First-principles data

r2SCAN predicts that S on the F site in α-CaF2 has a shortest S–F bond length, q = +1 of 1.93 Å, a displacement of S from the lattice site in charge state +1 of 0.06 Å, a shortest S–Ca bond length, q = 0 of 2.58 Å, a displacement of S from the lattice site in charge state 0 of 0.02 Å, a shortest S–Ca bond length, q = -1 of 2.49 Å and a displacement of S from the lattice site in charge state -1 of 0.00 Å.